First-principles data

[PBEsol] AlGaO3 [R-3], (0001) surface, 17.7 Å film: mean NN distance = 1.868 Å, slab thickness between the outermost nuclei = 15.73 Å, minimum atomic pair distance r_min = 1.775 Å
[PBEsol] TiSnS4(110) [Imma], 7.5 Å thick layer: mean NN distance = 2.384 Å, slab thickness between the outermost nuclei = 5.693 Å, minimum atomic pair distance r_min = 2.318 Å
[r2SCAN] half-Heusler NbFeSb(110), 10.4 Å thick layer: mean NN distance = 2.471 Å, slab thickness between the outermost nuclei = 8.733 Å, minimum atomic pair distance r_min = 2.362 Å
[PBEsol] wurtzite MgTe(10-10), 11.9 Å thick layer: mean NN distance = 2.740 Å, slab thickness between the outermost nuclei = 9.757 Å, minimum atomic pair distance r_min = 2.669 Å
[PBEsol] ilmenite-type MgSnO3(0001) [R-3], 9.4 Å thick layer: mean NN distance = 1.993 Å, slab thickness between the outermost nuclei = 7.562 Å, minimum atomic pair distance r_min = 1.900 Å
[PBE] MoN(101) [I4/mmm], 8.3 Å thick layer: mean NN distance = 1.961 Å, slab thickness between the outermost nuclei = 7.287 Å, minimum atomic pair distance r_min = 1.816 Å
[PBEsol] RuGe2, (111) film, about 14 Å thick, with Ag for the outermost Ge: mean NN distance = 2.435 Å, distance between the outermost atomic planes = 10.93 Å, minimum distance d_min from a substitution site to any atom in the rest of the slab = 2.564 Å
[PBE+D3(BJ)] Pt4Se7Te [Cm], two-dimensional (2D) nanosheet, 2 monolayers: mean NN distance = 2.536 Å, distance between the outermost atomic planes = 17.46 Å, mean spacing of neighbouring layers = 9.807 Å
[PBE] Pb2TeS(110) [P4/mmm], 6.3 Å thick layer: mean NN distance = 2.867 Å, slab thickness between the outermost nuclei = 3.635 Å, minimum atomic pair distance r_min = 2.666 Å
[LDA] Sn2AsI(11-20) [R-3m], 8.5 Å thick layer: mean NN distance = 2.835 Å, slab thickness between the outermost nuclei = 6.364 Å, minimum atomic pair distance r_min = 2.713 Å
[PBE] hexagonal La2O3(0001) [P-3m1], 18.6 Å thick layer: mean NN distance = 2.440 Å, slab thickness between the outermost nuclei = 16.66 Å, minimum atomic pair distance r_min = 2.357 Å
[PBEsol] WRuO4(100) [Cmmm], 10.1 Å thick layer: mean NN distance = 1.915 Å, slab thickness between the outermost nuclei = 9.731 Å, minimum atomic pair distance r_min = 1.788 Å
[PBEsol] Ru2GeSi(100) [P21], 4.8 Å thick layer: mean NN distance = 2.415 Å, slab thickness between the outermost nuclei = 3.281 Å, minimum atomic pair distance r_min = 2.360 Å
[PBE] CsAlBr4(100) [Pnma], 12.6 Å thick layer: mean NN distance = 2.564 Å, slab thickness between the outermost nuclei = 11.84 Å, minimum atomic pair distance r_min = 2.312 Å
[r2SCAN+D3(BJ)] orthorhombic As, two-dimensional (2D) nanosheet, 5 monolayers: mean NN distance = 2.470 Å, distance between the outermost atomic planes = 24.53 Å, mean spacing of neighbouring layers = 5.537 Å
[PBE] β-Sn(110) [I41/amd], 6.3 Å thick layer: mean NN distance = 3.018 Å, slab thickness between the outermost nuclei = 4.028 Å, minimum atomic pair distance r_min = 3.018 Å
[PBEsol] MgZnO2 [P3m1], (11-20) surface, 9.8 Å film: mean NN distance = 1.929 Å, slab thickness between the outermost nuclei = 8.236 Å, minimum atomic pair distance r_min = 1.870 Å
[PBEsol] TiRh(11-20) [R-3m], 8.8 Å thick layer: mean NN distance = 2.552 Å, slab thickness between the outermost nuclei = 7.375 Å, minimum atomic pair distance r_min = 2.468 Å
[PBEsol] t-HfO2(100), 8.9 Å thick layer: mean NN distance = 2.042 Å, slab thickness between the outermost nuclei = 7.245 Å, minimum atomic pair distance r_min = 1.998 Å
[PBEsol] W2Co2CSe(100) [Pmn21], 3.8 Å thick layer: mean NN distance = 2.043 Å, slab thickness between the outermost nuclei = 3.898 Å, minimum atomic pair distance r_min = 1.886 Å
[PBEsol] CoPd(001) [C2/m], 8.7 Å thick layer: mean NN distance = 2.488 Å, slab thickness between the outermost nuclei = 7.287 Å, minimum atomic pair distance r_min = 2.428 Å
[rev-vdW-DF2] SnBiSbTe4 [R3m], two-dimensional (2D) nanosheet, 2 monolayers: mean NN distance = 3.094 Å, distance between the outermost atomic planes = 25.17 Å, mean spacing of neighbouring layers = 13.97 Å
[PBE] Fe2CoAu [Pmmm], (110) surface, 6.5 Å film: mean NN distance = 2.444 Å, slab thickness between the outermost nuclei = 4.536 Å, minimum atomic pair distance r_min = 2.336 Å
[PBE] Y2AlSnGe2, film with its surfaces parallel to the (100) planes, ~10 Å thick, indexed on the ordered crystal's axes, outermost Y replaced by Sc: mean NN distance = 2.800 Å, distance between the outermost atomic planes = 8.509 Å, minimum distance d_min from a substitution site to any atom in the rest of the slab = 2.717 Å